## Co3Fe [C2/m]
DFT (PBEsol) results
mean distance between the cobalt site and the 12 closest atoms: 2.463 Å